Computed values

r2SCAN+SOC run on (100) WPt5 surface in Cmmm, 3.9 Å slab (remark: doubtful: it includes the strain energy of another functional's geometry) finished: surface energy = 2.17 J/m²
r2SCAN+SOC run on AuAl in Pnma finished: density of states within about 0.2 eV of the Fermi level = 0.212 states/eV per atom
r2SCAN+SOC run on TaNbW2 in P4/mmm, (110) surface, 11.3 Å film finished: work function = 4.76 eV
PBEsol+D3(BJ) run on ordered In0.5Al0.5O in R-3m, germanium-on-aluminum substitution (GeAl), 1/7 substitution (remark: doubtful: it includes the strain energy of another functional's geometry) finished: substitution energy = 3.75 eV
r2SCAN meta-GGA run on Co2Pt3 in Fmmm finished: volume = 13.8 Å³ per atom
r2SCAN meta-GGA run on Al10As8BiP in P-4 finished: hole mass (harmonic mean over directions) = 0.285 m_e, energy of mixing from Al5As4Bi and Al5As4P in the I-4 structure = 8.947 meV/atom
r2SCAN meta-GGA run on Mn2FeNi in P4/mmm, ruthenium-on-iron substitution (RuFe), 1/8 substitution finished: density of states within about 0.4 eV of the Fermi level = 0.494 states/eV per atom, spin polarisation near the Fermi level = 68.05 %, net spin moment of the cell = 63.96 μB, largest spin moment on one atom = 3.567 μB
DFT (PBEsol) run on Cs2Ag2TiTe4 in P2 finished: mean electron effective mass = 0.73 electron masses
r2SCAN+SOC run on BaRh2In9 in P6/mmm, germanium-on-indium substitution (GeIn) (10-fold site), 1/18 substitution finished: density of states within about 0.4 eV of the Fermi level = 0.303 states/eV per atom
r2SCAN meta-GGA run on (010) In2Al2AsSb3 surface in P1, 6.6 Å slab finished: surface energy = 0.57 J/m²
PET-OMAD-S (machine-learned potential) run on Nb13Pd3 in Amm2, molybdenum-on-niobium substitution (MoNb) (site 5 of 7), 1/26 substitution finished: substitution energy = 0.15 eV
SevenNet-0 (machine-learned potential) run on Al4HfZr2C6 in R3m, indium-on-aluminum substitution (InAl) (site 2 of 4), 1/16 substitution finished: substitution energy = 2.10 eV
r2SCAN+D3(BJ) run on Zr3SOSe3Te in Cm finished: volume = 25.3 Å³ per atom
HSE06 hybrid DFT run on Ba3Ge2Si2 in Immm, neutral Ge interstitial, 35-atom cell finished: density of states within about 0.4 eV of the Fermi level = 0.358 states/eV per atom
rSCAN run on LaPd4Al3 in C2/m finished: reflectance at 589 nm = 67.96 %, refractive index at 589 nm = 1.231, extinction coefficient at 589 nm = 3.223, refractive index at 193 nm = 1.477, extinction coefficient at 193 nm = 1.633
r2SCAN+rVV10 run on (001) KInS surface in Cmcm, 12.0 Å slab finished: surface energy = 0.31 J/m²